Within r2SCAN+rVV10, an unsupported (111) nanosheet comprising 5 cationic layers of m-HfO2 (P21/c) (2 H2O(ads) per side per cell, cell area 49 Å²) (remark: not checked against measurements; sensitive to the arrangement of H) is found to have a magnitude of the vacuum potential step across the slab of 0.00 eV and an ionization energy shift with respect to the bare film (referenced to the bulk band edge, average of both faces) of -0.49 eV. a free-standing (101) slab of tetragonal (P42/nmc) Hf0.5Zr0.5O2 with 5 cation layers (indices defined for lattice constants 3.6, 3.6, 5.2 Å, hafnium and zirconium occupying alternate planes, double-sided adsorption with 6 H2O per side in a 45 Å² cell) was studied in r2SCAN on r2SCAN+rVV10 geometries (remark: not checked against measurements; some molecules are loosely bound and turn easily; sensitive to the arrangement of H), where its magnitude of the vacuum potential step across the slab equals 0.07 eV. a free-standing (011) slab of nonpolar orthorhombic (Pbcn) ZrO2 with 8 cation layers (indexed in a 5.0 × 5.6 × 5.2 Å basis, double-sided H2O adsorption, 2 per side per 38 Å² cell) was studied in r2SCAN on r2SCAN+rVV10 geometries (remark: not checked against measurements; the Pbcn crystal isn't quite a minimum; it may have no barrier to the lower form; sensitive to the arrangement of H; only metastable), where its magnitude of the vacuum potential step across the slab equals 0.00 eV. Within PBEsol on r2SCAN+rVV10 geometries, a (11-20) slab in vacuum with 10 cation layers cleaved from bulk wurtzite ZnO (space group P6_3mc) (1 HF(ads) per side per cell, cell area 29 Å²) (remark: not checked against measurements; sensitive to the arrangement of H) is found to have a magnitude of the vacuum potential step across the slab of 0.01 eV. a free-standing slab model of the anatase (I41/amd) TiO2 (101) surface containing 4 cation layers (2×1 supercell, 5 H2O adsorbed on each surface per 39 Å² cell) was studied in r2SCAN on r2SCAN+rVV10 geometries (remark: not checked against measurements; some molecules are loosely bound and turn easily; sensitive to the arrangement of H), where its magnitude of the vacuum potential step across the slab equals 0.02 eV. a free-standing (10-10) film of 12 cation layers cut from α (corundum, R-3c) Al2O3 (indexed on a 4.8 × 4.8 × 13.0 Å cell, with 2 H2O taken up on each face per 62 Å² cell) was studied in LDA on r2SCAN+rVV10 geometries (remark: not checked against measurements; sensitive to the arrangement of H), where its magnitude of the vacuum potential step across the slab equals 0.00 eV. Within r2SCAN on r2SCAN+rVV10 geometries, a (10-10) slab in vacuum with 6 cation layers cleaved from bulk wurtzite AlN (space group P6_3mc) (2×1 supercell, 2 NH3 adsorbed on each surface per 31 Å² cell) (remark: not checked against measurements; sensitive to the arrangement of H) is found to have a magnitude of the vacuum potential step across the slab of 0.00 eV. Within LDA on r2SCAN+rVV10 geometries, a free-standing fluorite (Fm-3m) CeO2(100) slab with 6 cation layers (1 H2O(ads) per side per cell, cell area 29 Å²) (remark: not checked against measurements; sensitive to the arrangement of H) is found to have a magnitude of the vacuum potential step across the slab of 0.00 eV. Within LDA on r2SCAN+rVV10 geometries, a free-standing α-Ga2O3(0001) thin film (corundum, R-3c, 6 cation layers) (indexed in a 5.0 × 5.0 × 13.4 Å basis, double-sided H2O adsorption, 1 per side per 22 Å² cell) (remark: not checked against measurements; sensitive to the arrangement of H) is found to have a magnitude of the vacuum potential step across the slab of 0.01 eV.